r²SCAN with a full core hole predicts that an O atom (neighbours In at 2.07 Å (which has 5 O), Zn at 2.13 Å (5 O), In at 2.22 Å (5 O), In at 2.27 Å (5 O)) in a-InGaZnO₄ at a low density of 4.75 g/cm³ (quenched, defect-free, sample ID 1, 1 eV broadening applied, energy calibrant: measured ZnO peak) (remark: such values missed their lab check; a learned potential made the glass) has an O K-edge absorption onset at a cross section of 0.25 Mb of 531.14 eV, an O K-edge XAS centroid (528–548 eV) of 538.28 eV, an E_peak (O K-edge XAS, peak 1 of 4) of 532.7 eV, an energy position of oxygen K-edge XANES peak 2 of 4 of 538.1 eV, an E_peak (O K-edge absorption, peak 3 of 4) of 542.9 eV and an energy position of peak 4 of 4 in the O K-edge X-ray absorption near-edge structure of 545.7 eV.